| Compound | Symmetry | Method | Result |
|---|---|---|---|
| Ti3Ga | #59 | DFT (r2SCAN) | average Bader volume of Ti 14.2 Å³; average Bader volume of Ga 22.6 Å³ |
| Ba2ErCu3O6 | #123 | r2SCAN+U | average Bader volume of Ba 23.6 Å³; average Bader volume of Er 12.1 Å³; average Bader volume of Cu 13.7 Å³; average Bader volume of O 12.4 Å³ |
| SrYCoO4 | #107 | r2SCAN+U | average Bader volume of Sr 14.9 Å³; average Bader volume of Y 12.7 Å³; average Bader volume of Co 7.0 Å³; average Bader volume of O 12.1 Å³ |
| CaSn2Sb2 | #166 | r2SCAN+rVV10 | average Bader volume of Ca 15.5 Å³; average Bader volume of Sn 27.5 Å³; average Bader volume of Sb 40.8 Å³ |
| Cu5Al | #12 | DFT (r2SCAN) | average Bader volume of Cu 12.8 Å³; average Bader volume of Al 7.0 Å³ |
| Sc6Ge2As3Te | #12 | DFT (r2SCAN) | average Bader volume of Sc 11.5 Å³; average Bader volume of Ge 31.5 Å³; average Bader volume of As 30.5 Å³; average Bader volume of Te 34.5 Å³ |
| Ba2CaMgAl2F14 | C2/c | DFT (r2SCAN) | average Bader volume of Ba 23.3 Å³; average Bader volume of Ca 11.3 Å³; average Bader volume of Mg 4.5 Å³; average Bader volume of Al 3.0 Å³; average Bader volume of F 13.5 Å³ |
| Ca3Au4Sn2 | #12 | DFT (r2SCAN) | average Bader volume of Ca 14.1 Å³; average Bader volume of Au 29.5 Å³; average Bader volume of Sn 26.2 Å³ |
| Mn2VGe | Fm-3m | DFT (r2SCAN) | average Bader volume of Mn 12.7 Å³; average Bader volume of V 12.0 Å³; average Bader volume of Ge 18.3 Å³ |
| PbBeF4 | #141 | DFT (r2SCAN) | average Bader volume of Pb 20.3 Å³; average Bader volume of Be 1.3 Å³; average Bader volume of F 16.2 Å³ |
| Rb2SrHgCl6 | #14 | r2SCAN+rVV10 | average Bader volume of Rb 28.3 Å³; average Bader volume of Sr 18.3 Å³; average Bader volume of Hg 19.5 Å³; average Bader volume of Cl 34.4 Å³ |
| Ag6AuBi | #123 | DFT (r2SCAN) | average Bader volume of Ag 17.8 Å³; average Bader volume of Au 20.3 Å³; average Bader volume of Bi 23.9 Å³ |
| Sr2Zn12Al5 | #166 | DFT (r2SCAN) | average Bader volume of Sr 18.3 Å³; average Bader volume of Zn 18.0 Å³; average Bader volume of Al 14.1 Å³ |
| FeRhAl2 | P4/mmm | DFT (r2SCAN) | average Bader volume of Fe 17.5 Å³; average Bader volume of Rh 21.8 Å³; average Bader volume of Al 6.2 Å³ |
| AgTeO3 | #11 | DFT (r2SCAN) | average Bader volume of Ag 19.0 Å³; average Bader volume of Te 11.8 Å³; average Bader volume of O 12.8 Å³ |
| Sc2IrAl | #123 | DFT (r2SCAN) | average Bader volume of Sc 10.8 Å³; average Bader volume of Ir 26.8 Å³; average Bader volume of Al 23.2 Å³ |
| ordered Ta1.8Nb0.2O5 | #82 | DFT (r2SCAN) | average Bader volume of Ta 9.4 Å³; average Bader volume of Nb 10.8 Å³; average Bader volume of O 15.0 Å³ |
| CsNaNpCl6 | P-31c | r2SCAN+U | average Bader volume of Cs 39.9 Å³; average Bader volume of Na 9.3 Å³; average Bader volume of Np 18.4 Å³; average Bader volume of Cl 36.5 Å³ |
| FrCoPO4 | #33 | r2SCAN+U | average Bader volume of Fr 40.1 Å³; average Bader volume of Co 11.6 Å³; average Bader volume of P 2.8 Å³; average Bader volume of O 16.7 Å³ |
| Y4Zn2In5 | #10 | DFT (r2SCAN) | average Bader volume of Y 17.5 Å³; average Bader volume of Zn 22.7 Å³; average Bader volume of In 30.9 Å³ |
| Zr2CoIr2CuAl2 | #115 | DFT (r2SCAN) | average Bader volume of Zr 12.3 Å³; average Bader volume of Co 14.9 Å³; average Bader volume of Ir 26.8 Å³; average Bader volume of Cu 14.7 Å³; average Bader volume of Al 7.5 Å³ |
| Ti6TaNb2 | #72 | DFT (r2SCAN) | average Bader volume of Ti 13.7 Å³; average Bader volume of Ta 30.4 Å³; average Bader volume of Nb 23.5 Å³ |
| Ba3Pt7Sn2 | #166 | DFT (r2SCAN) | average Bader volume of Ba 23.4 Å³; average Bader volume of Pt 22.6 Å³; average Bader volume of Sn 17.0 Å³ |
| KCrSnS4 | #6 | DFT (r2SCAN) | average Bader volume of K 21.8 Å³; average Bader volume of Cr 9.9 Å³; average Bader volume of Sn 14.3 Å³; average Bader volume of S 28.9 Å³ |